Simulation summary

When Ga₂V₅Nb [No. 55] is calculated with DFT-r2SCAN, the ρλ along the worst axis is 20.4 ×10⁻¹⁶ Ω m² and the transport spin polarization is -3 %.

When Bi₅Ba₅Sb₂ [No. 12] is calculated with r²SCAN+rVV10, the ρλ along the worst axis is 391 ×10⁻¹⁶ Ω m².

When SnLa₂ [No. 139] is calculated with DFT-r2SCAN, the ρλ along the worst axis is 52.2 ×10⁻¹⁶ Ω m².

When NpAgLi₂S₄ [No. 10] is calculated with DFT-r2SCAN, the ρλ along the worst axis is 91.0 ×10⁻¹⁶ Ω m² and the transport spin polarization is 76 %.